Simulation summary

compound	symmetry	system	functional	remark	A_iso(¹¹⁵In) [MHz]	axial hyperfine parameter b for indium-115 (with A∥ = a + 2b) [MHz]
InGaZnO4	P2/m	Tc on Ga's site, Ga and Zn ordered in rows, charge 0, spin 2, about Cs symmetry, nucleus: In with 6 O at 2.14 to 2.22 Å, 3.64 Å from the atom with the most spin, mean of 2 alike	r2SCAN on HSE06 geometries	the isotropic part lacks core polarization	26.6	1.07
bixbyite diindium trioxide	Ia-3	Mo(In)-N(O) complex, charge +1, spin 1/2, on the In site with 6 O at a mean 2.19 Å, about C1 symmetry, nucleus: In with 5 O at 2.16 to 2.19 Å and 1 N at 2.40 Å, 3.31 Å from the atom with the most spin	DD-PBE0 on HSE06 geometries	the isotropic part lacks core polarization	45.1	-0.78
zinc-blende InP	F-43m	In on P's site, charge +3, spin 1/2, about Cs symmetry, nucleus: In with 4 P at 2.54 to 2.58 Å, 6.51 Å from the atom with the most spin, mean of 2 alike	DD-PBE0 on HSE06 geometries	this charge is never the stable one; the isotropic part lacks core polarization	20.4	2.55
diamond cubic elemental silicon	-	In(Si)-Ni(i) complex, charge 0, spin 1/2, about Cs symmetry, nucleus: In with 4 Si at 2.48 to 2.68 Å and 1 Ni at 2.53 Å, part of the defect, 2.53 Å from the atom with the most spin	r2SCAN on HSE06 geometries	the isotropic part lacks core polarization; in a test radical the isotropic part was over 25% off the all-electron value	-26.7	58.5